BN (space group F-43m), vacancy of B next to a vacancy of N, charge -1, spin 1/2, about Cs symmetry, nucleus: B with 4 N at 1.47 to 1.59 Å, 3.05 Å from the atom with the most spin, mean of 2 alike | HSE06 (remark: in a test radical the isotropic part was over 25% off the all-electron value) | principal ¹¹B hyperfine coupling constant of smallest magnitude: -2.17 MHz | intermediate-magnitude principal value of the ¹¹B hyperfine tensor: -4.11 MHz | ¹¹B principal hyperfine component Azz (largest in magnitude): -4.78 MHz | core-polarization contribution to the ¹¹B isotropic hyperfine coupling constant: 0.38 MHz